Calculated properties

DFT (r2SCAN) predicts that Ba₃La₂MoO₉ (P3̄m1) has a magnitude of the Mo quadrupole coupling constant of 0.493 MHz and a Mo NQR frequency ν_NQR (highest line) of 0.148 MHz.
DFT (r2SCAN) gives Sr₃Ni₄Ga₂ (C2/m) an imaginary dielectric function ε_2 (interband only) at 0.5 eV of 62, an imaginary dielectric function ε_2 (interband only) at 0.75 eV of 39, an imaginary dielectric function ε_2 (interband only) at 1 eV of 27, an imaginary dielectric function ε_2 (interband only) at 1.25 eV of 19, an imaginary dielectric function ε_2 (interband only) at 1.5 eV of 15 and an imaginary dielectric function ε_2 (interband only) at 2 eV of 12.
DFT (r2SCAN) gives Sc₃ZrRh (C2/m) a number of interstitial electrons per formula unit of 0.08.
r²SCAN+U predicts that Tl₂AcPuO₆ (C2/m) has a largest spin magnetic moment in an atom-centered sphere of 1.27 Bohr magnetons.